Task: estimate the r²SCAN+rVV10 result for tetragonal Sc2S in P4/nmm.
Answer: equilibrium crystal shape (ECS) elongation 1, equilibrium crystal shape (ECS) flatness 1.39, proportion of the equilibrium particle surface occupied by the dominant facet type 51 %, surface energy weighted by Wulff facet area fractions 0.959 J m⁻² and energy of formation for a particle 5 nanometres in size -1.243 eV atom⁻¹